DFT results

Al2TeS2 (I41md)
functional: HSE06 with spin-orbit coupling
E$_g$,dir − E$_g$ (HSE06+SOC): 0.02 eV
HSE06 band gap reduction due to spin-orbit coupling: 0.07 eV

CsH$_4$F$_5$ (I$\bar{4}$)
functional: HSE06
computed E$_{gap}$: 9.8 eV

NbCo7 (Fm-3m)
functional: r²SCAN
ΔH$_f$: 0.1 eV per atom

Rb(ClO$_4$)He (F$\bar{4}$3m)
functional: DD-r²SCANH with spin-orbit coupling
DD-r2SCANH minimum direct gap minus fundamental gap: 0.00 eV

MnFeGaO$_4$ (Imma)
functional: r²SCAN+U
maximum magnetic moment on an individual atom: 4.05 μB
J$_s$: 0.00 T
E(lowest non-FM order) − E(FM): -249 meV per magnetic atom
observed: MnFeGaO4 (spinel, Fd-3m): saturation moment per atom 0.0786 μB (slowly cooled)

AlCrF$_6$ (R$\bar{3}$)
functional: r²SCAN+U
maximum magnetic moment on an individual atom: 2.41 μB
J$_s$: 0.39 T
E(lowest non-FM order) − E(FM): 0.0 meV per magnetic atom

W4Be2C5 (R-3m)
functional: r²SCAN
density: 13.21 g cm⁻³
ΔE vs. competing phases: 40 meV/atom
cohesion energy: 7.22 eV per atom
DOS at the Fermi level: 0.13 per eV per atom

MnO (P6$_3$/mmc)
functional: r²SCAN+U
density: 4.64 g cm⁻³
ΔE vs. competing phases: 16 meV/atom
observed: MnO (Fm-3m): density 5.4 g/cm³ (given as specific gravity)

GdPtSb (P63mc)
functional: r²SCAN
−ΔE$_{rxn}$ for N$_2$ uptake: 1.26 eV per molecule
relative mass taken up as N$_2$ in the first step: 2.5 %

CsAg3S2 (P63/mmc)
functional: HSEsol
computed minimum direct energy gap: 2.36 eV
density: 4.16 g cm⁻³
ΔE vs. competing phases: 37 meV/atom

CuNbO$_3$ (C2/m), gap: HSE06, wavelength: 589, thickness: 500
functional: r²SCAN with independent particles and HSE06's gap, at long wavelengths
n(0) (IPA): 2.33
Δn(ω→0) in the IPA: 0.218

WOsSi (Pnma)
functional: r²SCAN
density: 15.75 g cm⁻³
ΔE vs. competing phases: 99 meV/atom
cohesion energy: 7.08 eV per atom
DOS at the Fermi level: 0.45 per eV per atom

RaAgF6 (P-1)
functional: r²SCAN
density: 6.11 g cm⁻³
ΔE vs. competing phases: -55 meV/atom
cohesion energy: 3.44 eV per atom

Ag$_3$NbSe$_4$ (P$\bar{4}$3m), gap: HSE06, wavelength: 589, thickness: 500
functional: r²SCAN+rVV10 with independent particles and HSE06's gap, at 589 nm
real part of the refractive index at 589 nm (provided the direct gap exceeds the photon energy): 2.77
double refraction at 589 nm (if that is longer than the direct-gap wavelength): 0.000

MnIn3P3Se (R3m)
functional: r²SCAN
magnetization M: 0.0 μB per atom

Fe$_4$IrP (P$\bar{3}$m1)
functional: r²SCAN
density: 10.27 g cm⁻³
cohesion energy: 4.97 eV per atom
DOS at the Fermi level: 0.503 per eV per atom

CsBa$_2$NpO$_6$ (Pc), no spin
functional: r²SCAN
volume: 19 Å^3/atom

Cu$_2$ThSe$_3$ (Cmcm)
functional: HSE06
magnetization M: 0.0 μB per atom

ThMn$_2$Be$_2$ (I4/mmm)
functional: r²SCAN
maximum magnetic moment on an individual atom: 3.42 μB
J$_s$: 0.00 T
absolute value of the spin polarization at E$_F$: 0.0 %
E(lowest non-FM order) − E(FM): -135 meV per magnetic atom

RbPbCl3 (Pnma)
functional: HSE06 with spin-orbit coupling
E$_g$,dir − E$_g$ (HSE06+SOC): 0.19 eV
HSE06 band gap reduction due to spin-orbit coupling: 0.63 eV

claudetite II (As2O3) (P21/c)
functional: HSE06
computed minimum direct energy gap: 4.74 eV
observed: band gap 4.0 eV (monoclinic)

Rb$_2$LiIrF$_6$ (Fm$\bar{3}$m), gap: HSE06, wavelength: 589, thickness: 500
functional: r²SCAN with independent particles and HSE06's gap
ε$_∞$ (IPA): 2.49

K2Cu3PSe (R3m)
functional: HSE06
magnetization M: 0.0 μB per atom

Sr$_2$Bi (I4/mmm)
functional: r²SCAN
shear modulus: 20.5 GPa
modulus of elasticity: 49 GPa

CeIr$_3$B (Pm$\bar{3}$m)
functional: PBE
maximum magnetic moment on an individual atom: 0.24 μB
J$_s$: 0.03 T
absolute value of the spin polarization at E$_F$: 64 %
E(lowest non-FM order) − E(FM): 2 meV per magnetic atom

CdZnV$_4$O$_8$ (I$\bar{4}$)
functional: HSE06
maximum magnetic moment on an individual atom: 1.52 μB
J$_s$: 0.00 T
E(lowest non-FM order) − E(FM): -19 meV per magnetic atom

Co$_2$MnSn (Fm$\bar{3}$m)
functional: r²SCAN
maximum magnetic moment on an individual atom: 3.40 μB
J$_s$: 1.15 T
absolute value of the spin polarization at E$_F$: 29 %
E(lowest non-FM order) − E(FM): 102.7 meV per magnetic atom
observed: ordered moment 4 μB (L2_1, for Mn); Co2MnSn (Fm-3m): saturation magnetisation 0.993 T (298 K, effective magnetisation, includes small anisotropy contribution; 100 nm film, ferromagnetic resonance)

SrHfF$_6$ (R$\bar{3}$m)
functional: r²SCAN
r2SCAN electronic dielectric constant: 2.32

LiCrVTe$_3$ (Cmc2$_1$)
functional: r²SCAN+rVV10
density: 6.06 g cm⁻³
ΔE vs. competing phases: 33 meV/atom
cohesion energy: 3.64 eV per atom
DOS at the Fermi level: 0.23 per eV per atom

K$_3$SeS$_2$ (P$\bar{6}$2m)
functional: r²SCAN, of the electrons alone
RI: 1.778
refractive index anisotropy (Δn): 0.299

Mn$_4$NiZnB$_4$ (Pmm2)
functional: r²SCAN
volume: 9 Å^3/atom

pyrolusite (MnO$_2$)
functional: r²SCAN+U, by a search for non-collinear orders
total magnetization from a noncollinear calculation: 0.00 μB per formula unit